cubic SnSSe [F$\bar{4}$3m], (001) surface plane, 10.6 Å slab
functional: HSE06
calculated minimum direct energy gap: 1.257 eV

LaAgCdP2 [P3m1], Ni substituting for Ag, 1 in 9
functional: HSE06
remark: doubtful
calculated largest energy gap near the Fermi level: 1.088 eV
calculated HOMO-LUMO energy gap ΔE$_{HL}$: 1.088 eV

hexagonal YbNiAl [P$\bar{6}$2m]
functional: SevenNet-0 (machine-learned potential)
heat of formation: -0.46 eV per atom

monoclinic FeCoNiB$_{3}$ [Cm]
functional: r²SCAN
density of states N(E) averaged over approximately E$_{F}$ ± 0.4 eV: 0.398 states/eV per atom
spin polarization P close to the Fermi level: -6.04 %
max. atomic spin moment m$_{s}$: 1.645 Bohr magnetons

tetragonal BeZn$_{3}$Se$_{4}$ [I$\bar{4}$2m], (100) surface plane, 13.8 Å slab
functional: HSE06
ionisation energy: 6.60 eV

orthorhombic Ru$_{5}$CuAl$_{6}$ [Immm], neutral O at an interstitial site, 24-atom simulation cell, with respect to the elemental phases
functional: MACE-MPA-0 (machine-learned potential)
defect formation energy: -0.58 eV

monoclinic HgZnSSe [Pm], (010) surface plane, 6.0 Å slab
functional: PBEsol
surface energy per unit area: 0.28 J/m²

HfSnO4 [I-4m2], neutral Sn vacancy, 30-atom cell
functional: DD-r2SCANH
calculated HOMO-LUMO energy gap ΔE$_{HL}$: 3.732 eV
total spin magnetic moment of the cell: 4 Bohr magnetons
max. atomic spin moment m$_{s}$: 0.704 Bohr magnetons

Pt5Se7Te3 [P1], P substituting for Te (site 3 of 3), 1 in 6
functional: rVV10
energy of substitution: 0.21 eV

cubic ZrRh$_{2}$Cu [Fm$\bar{3}$m], neutral Cu vacancy, calculated in a cell of 32 atoms
functional: HSE06
density of states N(E) averaged over approximately E$_{F}$ ± 0.4 eV: 0.447 states/eV per atom

Na3Ba3PBi2 [P31m], neutral Bi vacancy, 27-atom cell, from the pure elements
functional: r2SCAN+rVV10
remark: doubtful
defect formation energy: 3.81 eV

trigonal ordered InP$_{0.5}$Sb$_{0.5}$ [P$\bar{3}$m1], neutral In antisite on the P site (site 2 of 2), calculated in a cell of 36 atoms
functional: r2SCAN+SOC
density of states N(E) averaged over approximately E$_{F}$ ± 0.4 eV: 0.416 states/eV per atom

monoclinic La$_{5}$YSb$_{6}$ [C2/m]
functional: HISS
density of states N(E) averaged over approximately E$_{F}$ ± 0.4 eV: 0.074 states/eV per atom

Cd5HgSe3Te3 [P3m1], S substituting for Se (site 1 of 3), 1 in 9
functional: HSE06
calculated largest energy gap near the Fermi level: 0.636 eV
calculated HOMO-LUMO energy gap ΔE$_{HL}$: 0.636 eV

Pb4Sn3Se2Te5 [Cm], Sb substituting for Pb (site 4 of 4), 1 in 12
functional: r²SCAN
b lattice parameter: 4.452 Å
average distance from the impurity site to the 6 nearest atoms: 3.160 Å

tetragonal CrBO$_{4}$ [I$\bar{4}$]
functional: MS1
electron effective mass: 4.93 m₀

orthorhombic TlO4Cl [Pnma], (010) surface, 8.6 Å film
functional: HSE06
calculated minimum direct energy gap: 6.016 eV

trigonal Hf$_{3}$Zr$_{2}$S$_{8}$Te$_{2}$ [P$\bar{3}$m1], neutral S vacancy (site 1 of 4), calculated in a cell of 45 atoms
functional: HSE06+D3(BJ)
density of states N(E) averaged over approximately E$_{F}$ ± 0.4 eV: 0.249 states/eV per atom

Hf3ZrC2N2 [R3m]
functional: r²SCAN
a: 3.252 Å
c lattice constant: 31.93 Å

monoclinic BiSb$_{3}$Se$_{6}$ [P2$_{1}$/m], Br dopant on a Se site (site 4 of 6), substituted fraction x = 1/24
functional: r²SCAN
remark: doubtful
energy of substitution: 0.03 eV

Ba2AlSiP [P21/m]
functional: HSE06
volume: 32.5 Å3/atom

monoclinic FrAgSnCl$_{2}$F$_{4}$ [C2]
functional: r²SCAN
remark: doubtful
hole conductivity effective mass (directional harmonic mean): 6.381 m₀

triclinic Ag$_{7}$Au [P$\bar{1}$]
functional: PET-OMat-S (machine-learned potential)
volume: 17.8 Å3/atom

HfPd6Zn5 [Cmmm], (010) surface, 12.0 Å film
functional: rev-vdW-DF2
work function Φ: 4.55 eV